Simulation summary

1. Sr3Al2TiO9 (space group P-3m1): r2SCAN meta-GGA bare plasma frequency ω_pl 2.10 eV, square root of the mean-square Fermi velocity 2.26 ×10⁵ m/s, product of electrical resistivity ρ and carrier mean free path λ 28.3 ×10⁻¹⁶ Ω m², lowest plasma frequency ω_p 1.79 eV, max. plasma freq. 2.24 eV, ρλ along the most favorable axis 25.3 ×10⁻¹⁶ Ω m²
2. Sc2CoNiAl (space group Imm2): r2SCAN meta-GGA bare plasma frequency ω_pl 4.28 eV, square root of the mean-square Fermi velocity 4.06 ×10⁵ m/s, product of electrical resistivity ρ and carrier mean free path λ 11.6 ×10⁻¹⁶ Ω m², lowest plasma frequency ω_p 2.75 eV, max. plasma freq. 5.82 eV, ρλ along the most favorable axis 7.02 ×10⁻¹⁶ Ω m²
3. In2SnSbTe4 (space group P2/m): r²SCAN+rVV10 bare plasma frequency ω_pl 3.87 eV, square root of the mean-square Fermi velocity 6.88 ×10⁵ m/s, product of electrical resistivity ρ and carrier mean free path λ 24.0 ×10⁻¹⁶ Ω m², lowest plasma frequency ω_p 3.80 eV, max. plasma freq. 3.96 eV, ρλ along the most favorable axis 23.3 ×10⁻¹⁶ Ω m²
4. LaRh3As (space group I4mm): r2SCAN meta-GGA bare plasma frequency ω_pl 3.23 eV, square root of the mean-square Fermi velocity 3.70 ×10⁵ m/s, product of electrical resistivity ρ and carrier mean free path λ 18.2 ×10⁻¹⁶ Ω m², lowest plasma frequency ω_p 3.12 eV, max. plasma freq. 3.44 eV, ρλ along the most favorable axis 17.0 ×10⁻¹⁶ Ω m²
5. HfTi2InC (space group P4/mmm): r2SCAN meta-GGA bare plasma frequency ω_pl 2.71 eV, square root of the mean-square Fermi velocity 2.97 ×10⁵ m/s, product of electrical resistivity ρ and carrier mean free path λ 21.1 ×10⁻¹⁶ Ω m², lowest plasma frequency ω_p 2.68 eV, max. plasma freq. 2.78 eV, ρλ along the most favorable axis 21.0 ×10⁻¹⁶ Ω m²
6. Y3PdAu2In3 (space group P-62m): r2SCAN meta-GGA bare plasma frequency ω_pl 3.75 eV, square root of the mean-square Fermi velocity 5.31 ×10⁵ m/s, product of electrical resistivity ρ and carrier mean free path λ 19.3 ×10⁻¹⁶ Ω m², lowest plasma frequency ω_p 2.63 eV, max. plasma freq. 5.32 eV, ρλ along the most favorable axis 9.76 ×10⁻¹⁶ Ω m²
7. Zr6CoAu2 (space group P-62m): r2SCAN meta-GGA bare plasma frequency ω_pl 3.12 eV, square root of the mean-square Fermi velocity 2.32 ×10⁵ m/s, product of electrical resistivity ρ and carrier mean free path λ 13.0 ×10⁻¹⁶ Ω m², lowest plasma frequency ω_p 2.36 eV, max. plasma freq. 4.24 eV, ρλ along the most favorable axis 7.35 ×10⁻¹⁶ Ω m²
8. TiNbMo6 (space group Amm2): r2SCAN meta-GGA bare plasma frequency ω_pl 6.57 eV, square root of the mean-square Fermi velocity 7.04 ×10⁵ m/s, product of electrical resistivity ρ and carrier mean free path λ 8.58 ×10⁻¹⁶ Ω m², lowest plasma frequency ω_p 6.18 eV, max. plasma freq. 7.11 eV, ρλ along the most favorable axis 7.64 ×10⁻¹⁶ Ω m²
9. ScNiSb2 (space group P4/nmm): r2SCAN meta-GGA bare plasma frequency ω_pl 4.30 eV, square root of the mean-square Fermi velocity 4.88 ×10⁵ m/s, product of electrical resistivity ρ and carrier mean free path λ 14.7 ×10⁻¹⁶ Ω m², lowest plasma frequency ω_p 2.93 eV, max. plasma freq. 4.84 eV, ρλ along the most favorable axis 11.7 ×10⁻¹⁶ Ω m²
10. Cs5IrO6 (space group C2/m): r2SCAN meta-GGA bare plasma frequency ω_pl 0.77 eV, square root of the mean-square Fermi velocity 1.02 ×10⁵ m/s, product of electrical resistivity ρ and carrier mean free path λ 97.6 ×10⁻¹⁶ Ω m², lowest plasma frequency ω_p 0.37 eV, max. plasma freq. 1.14 eV, ρλ along the most favorable axis 50.6 ×10⁻¹⁶ Ω m²
11. Fe2Ni (space group C2/m): r2SCAN meta-GGA bare plasma frequency ω_pl 6.23 eV, square root of the mean-square Fermi velocity 5.41 ×10⁵ m/s, product of electrical resistivity ρ and carrier mean free path λ 9.37 ×10⁻¹⁶ Ω m², lowest plasma frequency ω_p 6.07 eV, max. plasma freq. 6.42 eV, ρλ along the most favorable axis 8.60 ×10⁻¹⁶ Ω m²
12. Cr3GaCN (space group P-3m1): r2SCAN meta-GGA bare plasma frequency ω_pl 1.89 eV, square root of the mean-square Fermi velocity 1.81 ×10⁵ m/s, product of electrical resistivity ρ and carrier mean free path λ 29.5 ×10⁻¹⁶ Ω m², lowest plasma frequency ω_p 0.75 eV, max. plasma freq. 2.25 eV, ρλ along the most favorable axis 21.3 ×10⁻¹⁶ Ω m²
13. Y4SbAsSe2 (space group P2/m): r²SCAN+rVV10 bare plasma frequency ω_pl 4.24 eV, square root of the mean-square Fermi velocity 7.07 ×10⁵ m/s, product of electrical resistivity ρ and carrier mean free path λ 20.2 ×10⁻¹⁶ Ω m², lowest plasma frequency ω_p 4.06 eV, max. plasma freq. 4.48 eV, ρλ along the most favorable axis 18.6 ×10⁻¹⁶ Ω m²
14. Hf2CN (space group P4/mmm): r2SCAN meta-GGA bare plasma frequency ω_pl 6.55 eV, square root of the mean-square Fermi velocity 9.74 ×10⁵ m/s, product of electrical resistivity ρ and carrier mean free path λ 11.3 ×10⁻¹⁶ Ω m², lowest plasma frequency ω_p 6.41 eV, max. plasma freq. 6.84 eV, ρλ along the most favorable axis 10.7 ×10⁻¹⁶ Ω m²
15. TaCoP (space group P21/m): r2SCAN meta-GGA bare plasma frequency ω_pl 1.93 eV, square root of the mean-square Fermi velocity 1.72 ×10⁵ m/s, product of electrical resistivity ρ and carrier mean free path λ 24.8 ×10⁻¹⁶ Ω m², lowest plasma frequency ω_p 1.79 eV, max. plasma freq. 1.99 eV, ρλ along the most favorable axis 23.2 ×10⁻¹⁶ Ω m²
16. YGa2Ge (space group P4/mmm): r2SCAN meta-GGA bare plasma frequency ω_pl 7.58 eV, square root of the mean-square Fermi velocity 10.5 ×10⁵ m/s, product of electrical resistivity ρ and carrier mean free path λ 9.79 ×10⁻¹⁶ Ω m², lowest plasma frequency ω_p 7.40 eV, max. plasma freq. 7.92 eV, ρλ along the most favorable axis 9.01 ×10⁻¹⁶ Ω m²
17. Zn12Bi (space group I4/mmm): r2SCAN meta-GGA bare plasma frequency ω_pl 6.81 eV, square root of the mean-square Fermi velocity 9.56 ×10⁵ m/s, product of electrical resistivity ρ and carrier mean free path λ 10.9 ×10⁻¹⁶ Ω m², lowest plasma frequency ω_p 6.68 eV, max. plasma freq. 7.06 eV, ρλ along the most favorable axis 10.8 ×10⁻¹⁶ Ω m²
18. V2Rh3Ir3 (space group Pmmm): r2SCAN meta-GGA bare plasma frequency ω_pl 5.36 eV, square root of the mean-square Fermi velocity 5.82 ×10⁵ m/s, product of electrical resistivity ρ and carrier mean free path λ 10.7 ×10⁻¹⁶ Ω m², lowest plasma frequency ω_p 5.27 eV, max. plasma freq. 5.42 eV, ρλ along the most favorable axis 10.2 ×10⁻¹⁶ Ω m²
19. Ca2La3Pt2 (space group C2/m): r2SCAN meta-GGA bare plasma frequency ω_pl 2.33 eV, square root of the mean-square Fermi velocity 3.19 ×10⁵ m/s, product of electrical resistivity ρ and carrier mean free path λ 31.4 ×10⁻¹⁶ Ω m², lowest plasma frequency ω_p 1.75 eV, max. plasma freq. 2.98 eV, ρλ along the most favorable axis 21.4 ×10⁻¹⁶ Ω m²
20. ScZnGa (space group P-6m2): r2SCAN meta-GGA bare plasma frequency ω_pl 5.14 eV, square root of the mean-square Fermi velocity 5.65 ×10⁵ m/s, product of electrical resistivity ρ and carrier mean free path λ 11.1 ×10⁻¹⁶ Ω m², lowest plasma frequency ω_p 4.83 eV, max. plasma freq. 5.71 eV, ρλ along the most favorable axis 8.93 ×10⁻¹⁶ Ω m²
21. Sc6AuSb2 (space group P-62m): r2SCAN meta-GGA bare plasma frequency ω_pl 2.10 eV, square root of the mean-square Fermi velocity 2.49 ×10⁵ m/s, product of electrical resistivity ρ and carrier mean free path λ 29.1 ×10⁻¹⁶ Ω m², lowest plasma frequency ω_p 1.42 eV, max. plasma freq. 3.02 eV, ρλ along the most favorable axis 14.6 ×10⁻¹⁶ Ω m²
22. Rh2Pt6Zn (space group P42/mnm): r2SCAN meta-GGA bare plasma frequency ω_pl 5.07 eV, square root of the mean-square Fermi velocity 3.78 ×10⁵ m/s, product of electrical resistivity ρ and carrier mean free path λ 7.87 ×10⁻¹⁶ Ω m², lowest plasma frequency ω_p 4.98 eV, max. plasma freq. 5.12 eV, ρλ along the most favorable axis 7.62 ×10⁻¹⁶ Ω m²
23. La2Ru3Ga5 (space group Ibam): r2SCAN meta-GGA bare plasma frequency ω_pl 2.13 eV, square root of the mean-square Fermi velocity 2.44 ×10⁵ m/s, product of electrical resistivity ρ and carrier mean free path λ 28.6 ×10⁻¹⁶ Ω m², lowest plasma frequency ω_p 2.02 eV, max. plasma freq. 2.18 eV, ρλ along the most favorable axis 26.6 ×10⁻¹⁶ Ω m²
24. Y3Co6Al2 (space group Im-3m): r2SCAN meta-GGA bare plasma frequency ω_pl 1.90 eV, square root of the mean-square Fermi velocity 1.63 ×10⁵ m/s, product of electrical resistivity ρ and carrier mean free path λ 29.5 ×10⁻¹⁶ Ω m², degree of transport spin polarisation 66 %